Simulation summary

Within r2SCAN+rVV10, the etch step (*O)SiF3 + HF(g) + H2O(g) → *OH + H2O(g) + SiF4(g) (HF breaking the last Si-O back bond, with H2O as the proton's relay; once the site has reacted with 1 HF) on amorphous SiO2 with 4.1 OH per nm² (at a site where one Si atom starts bonded to F at 1.56, F at 1.57, F at 1.57, O at 1.59 Å, 1.45 nm² cell) (remark: not checked against measurements; one patch of a glass that a learned potential made; one site of one small amorphous model; the surface is metastable, as it has a lower form) is found to have a co-adsorption energy of both molecules before reaction (negative if bound) of -1.40 eV, a reaction energy (from the separated reactants to the separated products) of -0.12 eV, a reaction energy (from the separated reactants to the adsorbed products, before desorption) of -1.11 eV and a desorption energy of both gaseous products of 0.98 eV.

Within r²SCAN, hydrogen-occupied oxygen vacancy (one H) in amorphous Ga2O3 (q = -1, H–Ga = 1.57 Å, nearest O at 2.38 Å from H) (remark: a learned potential made the glass; this method's wavenumbers just missed their lab check) is found to have a highest harmonic wavenumber of H of 1913 cm-1 and a Bader charge of H of -0.46 e.

Interstitial P in MgO [Fm-3m] (in the lowest form on its migration path) was studied in GGA-PBEsol (remark: not checked against measurements), where its relaxation volume (charge -1, Fermi level at the valence band top) equals 35.4 Å³ and its relaxation volume (charge -1, Fermi level at the conduction band bottom) equals 25.7 Å³.

the gas-phase ligand exchange Co(CH2CHCH2)(CO)3 + SiH3N(CH3)2 → Co(N(CH3)2)(CO)3 + SiH3CH2CHCH2 was studied in r2SCAN-D4//ωB97X-D3(BJ) (remark: not checked against measurements), where its activation enthalpy at 298 K (from separated reactants, triplet path) equals 242.9 kJ/mol.

Within r2SCAN-D4//ωB97X-D3(BJ), the BrF + F⁻ channel of DEA to gaseous BrF2 (remark: not checked against measurements) is found to have a thermochemical threshold energy at 0 K of -1.57 eV.

the aqueous cleavage of the Si-H bond of Si(OSiH3)3-H (a cluster model of silicon's native oxide) by HF with HCl (associative mechanism, 3 additional explicit waters, preformed etchant complex at 1 mol/L) was studied in r2SCAN-D4/SMD//B3LYP-D4 (remark: this method missed its lab check), where its Gibbs energy of the reactant complex relative to the separated reactants (25 °C) equals 34.9 kJ/mol, its Gibbs energy of the first transition state relative to the separated reactants (Si-F forms and 3 H transfers, 25 °C) equals 72.8 kJ/mol, its Gibbs energy of the intermediate relative to the separated reactants (adduct, 25 °C) equals 50.3 kJ/mol, its Gibbs energy of the second transition state relative to the separated reactants (Si-H breaks and H transfer, 25 °C) equals 90.7 kJ/mol and its Gibbs energy of the product complex relative to the separated reactants (25 °C) equals -70.1 kJ/mol.

An O atom (bonded to 1 In and 3 Zn; 3.06 Å from the defect) at an O vacancy (charge 0; the missing O was bonded to 2 In, 1 Ga and 1 Zn; nearest metals Ga at 1.5 Å, In at 1.9 Å, Zn at 2.0 Å, In at 2.6 Å and Ga at 3.0 Å) in amorphous phase of In-Ga-Zn-O with 3:1:2 cation stoichiometry was studied in HSE06 on r2SCAN geometries (remark: such values missed their lab check; a learned potential made the glass), where its quadrupole coupling C_Q of ¹⁷O equals -2.99 MHz.

the aqueous equilibrium [Ti(H2O)6]³⁺ + F⁻ ⇌ [TiF(H2O)5]²⁺ + H2O was studied in ωB97M-V/SMD//B3LYP-D4 with no outer waters (remark: this method missed its lab check; the method's mean absolute error on like measurements is 8.1 log units), where its log10 of the binding constant at 25 °C equals 28.0 and its standard Gibbs energy of reaction at 25 °C equals -159.6 kJ/mol.

gaseous CuCp(PMe3) (name: (cyclopentadienyl)(trimethylphosphine)copper) was studied in binary-encounter-Bethe (BEB) theory on Hartree-Fock orbitals with an ωB97M-V threshold (remark: not checked against measurements; Hartree-Fock's electronic state may differ from DFT's), where its total electron-impact ionization cross section at 50 eV equals 22.8 Å², its total electron-impact ionization cross section at 70 eV equals 24.7 Å², its total electron-impact ionization cross section at 100 eV equals 24.6 Å², its total electron-impact ionization cross section at 200 eV equals 20.4 Å², its total electron-impact ionization cross section at 500 eV equals 12.6 Å² and its total electron-impact ionization cross section at 1000 eV equals 7.81 Å².

a slab model of the orthorhombic Pca21 ZrO2 (010) surface (free-standing, 6 cation layers) (polar axis along c, 2 NH3 adsorbed on each surface per 27 Å² cell) was studied in PBEsol on r2SCAN+rVV10 geometries (remark: not checked against measurements), where its surface energy (mean of both faces, relative to the crystal and free NH3 at 0 K) equals 0.6 J/m², its energy relative to the bulk monoclinic (P21/c) phase and free NH3 at 0 K equals 213.3 meV per cation, its energy of the crystal that it was cut from relative to the bulk monoclinic (P21/c) phase equals 52.3 meV per cation and its energy change from the bare film (per NH3 taken up, negative if favorable) equals -0.947 eV.

Within r2SCAN-D4//ωB97X-D3(BJ), the gas-phase dissociative ionization e⁻ + Sn(OMe)2 → Sn(OMe) + OCH3⁺ (rearranged) + 2 e⁻ (remark: not checked against measurements) is found to have a thermochemical threshold energy at 0 K of 10.80 eV.

A Pd-for-Hf substitution (Pd_Hf) in monoclinic hafnia [P21/c, no. 14] (total spin moment of 0 μB in the 0 charge state and 1 μB in the -1 charge state) was studied in HSE06 + one-dimensional multiphonon theory (remark: the host also self-traps holes; other routes probably dominate; depends on where the coupling is taken; such values missed their lab check badly, and real capture can be far faster), where its direct multiphonon capture cross-section at 300 K (hole capture at charge -1) equals 6e-20 cm², its direct multiphonon capture cross-section at 150 K (hole capture at charge -1) equals 3.3e-20 cm², its direct multiphonon capture cross-section at 450 K (hole capture at charge -1) equals 1.5e-19 cm², its direct multiphonon capture coefficient at 300 K (hole capture at charge -1) equals 4e-13 cm³/s and its activation energy of the capture cross-section near 300 K (hole capture at charge -1) equals 0.05 eV.

the reaction Rh(cod)* + O* → Rh(cyclo[CH2CH2CHCHCH2CHCHCH])* + OH* on Rh(211) (cod: 1,5-cyclooctadiene) was studied in harmonic transition-state theory on r2SCAN+rVV10//rev-vdW-DF2 (remark: the same calculation in rev-vdW-DF2 missed its lab check on barriers; the slab's lower magnetic state isn't used), where its log10 of the forward rate constant in s⁻¹ (200 °C, per site at unit coverages) equals 1.7, its log10 of the forward rate constant in s⁻¹ (300 °C, per site at unit coverages) equals 3.7, its log10 of the forward rate constant in s⁻¹ (400 °C, per site at unit coverages) equals 5.0 and its log10 of the backward rate constant in s⁻¹ (300 °C, per site at unit coverages) equals -0.1.

Within LAK on r2SCAN geometries, an O atom (bonded to 2 In and 1 Ga; 2.12 Å from the defect) at an O vacancy (charge +2; the missing O was bonded to 1 In and 2 Ga; nearest metals In at 2.2 Å, Ga at 2.2 Å, Ga at 2.3 Å, In at 3.4 Å and Zn at 3.4 Å) in amorphous phase of In-Ga-Zn-O with 2:3:1 cation stoichiometry (remark: such values missed their lab check; a learned potential made the glass) is found to have a quadrupole coupling C_Q of ¹⁷O of 5.32 MHz.

aqueous [In(C2H8N2)(H2O)4]³⁺ (octahedral, singlet, ligand bound by 2 amine N; ligand, in any protonation state: ethylenediamine) was studied in B3LYP-D4/C-PCM with no outer waters, where its bond length from In to the ligand's amine N equals 2.240 Å, its shortest bond length from In to water equals 2.218 Å and its longest bond length from In to water equals 2.243 Å.

diffusion of subsurface H toward the Si-terminated NiSi2(111) surface (least tightly bound of 5 adsorbed H per cell (9.8 per nm²), returning to its most stable surface site from its most stable site up to 2.58 Å below, with the others kept on the surface) was studied in r2SCAN+rVV10 on rescaled rev-vdW-DF2 geometries (remark: not checked against measurements), where its overall barrier (without zero-point energy) equals 0.30 eV.

Within rev-vdW-DF2//r2SCAN+rVV10, the reaction MoF6 → MoF5* + F* on amorphous WO3 with 4.1 OH/nm² (model of the native oxide on W) (A = 1.46 nm² per cell) (remark: not checked against measurements; one patch of a glass that a learned potential made) is found to have a reaction energy (from the separated reactants to the adsorbed products) of -0.78 eV.

gaseous IO⁺ (triplet, cation of: iodine monoxide) was studied in ωB97M-V//ωB97X-D3(BJ) (remark: the singlet is spin-contaminated, so the true gap is probably about twice this), where its electronic energy of the singlet relative to the triplet equals 0.36 eV.

gaseous SeBr2⁻ (doublet, anion of: selenium dibromide) was studied in ωB97X-D3(BJ), where its Se-Br distance (center to ligand) equals 2.527 Å and its Br-Se-Br angle equals 151 degrees.

Within r2SCAN ΔSCF on HSE06 geometries, a Ga atom (bonded to 4 As at 2.48 to 2.50 Å; 8.4 Å into the In0.5Ga0.5As from the interface) in a stack of Al2O3 on In0.5Ga0.5As(001) with As termination (remark: atoms' shifts narrowly missed their lab check; one small model of the interface; the alloy is an ordered stand-in) is found to have a core-level Ga 2p binding-energy shift (relative to the mean line inside the In0.5Ga0.5As) of 0.01 eV.

Within HSE, Cu on B's site in h-BN [P63/mmc] is found to have a distance from the Cu atom to its nearest neighbour, N (charge +1) of 1.84 Å, a displacement of the Cu atom from the lattice site (charge +1) of 1.12 Å, a distance from the Cu atom to its nearest neighbour, N (charge 0) of 1.82 Å, a displacement of the Cu atom from the lattice site (charge 0) of 1.03 Å, a distance from the Cu atom to its nearest neighbour, N (charge -1) of 1.82 Å and a displacement of the Cu atom from the lattice site (charge -1) of 1.09 Å.

a bilayer of WSSe (Se-W-S from the bottom) on MoSSe (Se-Mo-S from the bottom) midway between AbA BaB and AbA CbC stacking (registry given bottom first, anions in caps, strained to a shared lattice constant a) was studied in rev-vdW-DF2 (remark: not checked against measurements), where its electrostatic potential step (vacuum above minus below) equals -1338.1 mV.

Within HSE06 on r2SCAN geometries, interstitial H at the Lomer edge dislocation in Si [Fd-3m] (Burgers vector 1/2⟨110⟩, line along ⟨110⟩, glide plane (001), core structure: 5/7 ring, one defect per 15.4 Å of line) (remark: the same calculation in r2SCAN missed its lab check; the crystal between the cell's cores is strongly sheared) is found to have a binding energy to the dislocation (positive if they attract, Fermi level at mid-gap, charge 0 at the core and +1 in the bulk) of 0.73 eV and a binding energy to the dislocation (positive if they attract, charge +1) of 0.62 eV.

Within transition-state theory on r2SCAN+rVV10, the reaction SiH2(NEt2)2 → SiH(NEt2)2* + H* (SiH2(NEt2)2 = bis(diethylamino)silane) at a full inhibitor layer of aniline (bound by aniline → C6H6N* + ½ H2; 2.0 per nm²), less one molecule per cell, on clean tungsten (110) surface (10 Pa gas pressure, 1.48 nm² cell) (remark: not checked against measurements; with estimated vibrations) is found to have a Arrhenius activation energy of the reaction from the adsorbed state (250 °C) of 0.20 eV, a log10 of the prefactor of the reaction from the adsorbed state in s⁻¹ (250 °C) of 13.1, a log10 of the rate constant of the reaction from the adsorbed state in s⁻¹ (250 °C) of 11.1, a log10 of the reverse rate constant in s⁻¹ (250 °C) of 11.7 and a log10 of the reaction probability per collision (250 °C) of 0.0.